Computed values

[r2SCAN+rVV10] Ti5Si3(0001) deposited on WC(11-20), lattice match 2: work of separation = 4.50 J/m², shortest distance across = 1.90 Å, contact potential = -1.79 eV
[r2SCAN+rVV10] Sb(0001) on top of SrO-ended SrTiO3(001) (remark: this method failed a lab check: a work of adhesion's change between two substrates): work of separation = 0.360 J/m², work of adhesion (at most twice the metal's surface energy) = 0.364 J/m²
[r2SCAN+rVV10] GaAs(110) deposited on InGaO3(11-20): work of separation = 1.13 J/m², shortest distance across = 1.83 Å, interface dipole = 0.806 eV
[r2SCAN+rVV10] ZrS2(0001) deposited on SiC(110) [F-43m], lattice match 3: work of separation = 0.575 J/m², shortest distance across = 1.87 Å, interface dipole = 0.806 eV
[r2SCAN+rVV10] AlB2(10-12) deposited on cubic TaN(100): work of separation = 2.95 J/m², shortest distance across = 2.27 Å, contact potential = 2.06 eV
[r2SCAN+rVV10] GaP(100) deposited on TmOI(001): work of separation = 0.333 J/m², shortest distance across = 3.50 Å, interface dipole = 0.613 eV
[r2SCAN+rVV10] MnSb(10-10) deposited on BiInO3(100) (remark: this method failed a lab check: work of separation): work of separation = 1.40 J/m²
[r2SCAN+rVV10] InGaP2(100) [zincblende (110)] deposited on LaRhO3(001): work of separation = 2.04 J/m², shortest distance across = 1.90 Å, interface dipole = 0.671 eV
[r2SCAN+rVV10] rhombohedral InSe(0001) deposited on BeSe(110): work of separation = 0.220 J/m², shortest distance across = 3.65 Å, interface dipole = 0.0106 eV
[r2SCAN+rVV10] SrMg2As2(0001) deposited on AlInP2(100) [zincblende (110)], lattice match 2: work of separation = 0.919 J/m², shortest distance across = 2.47 Å, interface dipole = -1.29 eV
[r2SCAN+rVV10] P63/mmc Pt2B(0001) on P6/mmm YCu5(0001): work of separation = 4.25 J/m², shortest distance across = 2.67 Å, contact potential = 1.31 eV
[r2SCAN+rVV10] Bi(0001) on top of TiO2-ended SrTiO3(001) (remark: this method failed a lab check: a work of adhesion's change between two substrates): work of separation = 0.410 J/m², work of adhesion (at most twice the metal's surface energy) = 0.414 J/m², contact angle = 70.6 degrees
[r2SCAN+rVV10] rhombohedral LaAlO3(10-14) deposited on CdZnTe2(100) [zincblende (110)]: work of separation = 0.721 J/m², shortest distance across = 1.95 Å, interface dipole = -0.926 eV
[r2SCAN+rVV10] Rh(111) deposited on SiB3(110) (remark: this method failed a lab check: work of separation): work of separation = 3.98 J/m²
[r2SCAN+rVV10] CoSi(100) deposited on Ru(0001), lattice match 3: work of separation = 4.25 J/m², shortest distance across = 2.28 Å, contact potential = -0.588 eV
[r2SCAN+rVV10] ZrB2(11-20) deposited on YAlO3(001) (remark: this method failed a lab check: work of separation): work of separation = 3.24 J/m²
[r2SCAN+rVV10] NaHoS2(0001) deposited on BeO(10-10): work of separation = 0.393 J/m², shortest distance across = 2.30 Å, interface dipole = -0.398 eV
[r2SCAN+rVV10] Pnnm CuSe2(010) on R3m RbIO3(11-20) (remark: this method failed a lab check: work of separation): work of separation = 0.315 J/m²
[r2SCAN+rVV10] P63/mmc La(0001) on P21/c ZrO2(110) (remark: this method failed a lab check: work of separation): work of separation = 1.68 J/m²
[r2SCAN+rVV10] Pm-3m ZrRh3(100) on Fm-3m TaN(100): work of separation = 3.84 J/m², shortest distance across = 2.29 Å, contact potential = 1.68 eV
[r2SCAN+rVV10] CaSO4(100) deposited on NbO2(100): work of separation = 0.459 J/m², shortest distance across = 2.33 Å, interface dipole = 0.121 eV
[r2SCAN+rVV10] Pm-3n W(100) on Fd-3m LaNi2(100): work of separation = 4.57 J/m², shortest distance across = 2.46 Å, contact potential = 1.54 eV
[r2SCAN+rVV10] SrPd5(0001) deposited on Sr2ZnN2(001), lattice match 2 (remark: this method failed a lab check: work of separation): work of separation = 1.58 J/m²
[r2SCAN+rVV10] InN(0001)A deposited on Rb2TeCl6(111): work of separation = 0.646 J/m², shortest distance across = 1.75 Å, interface dipole = -0.408 eV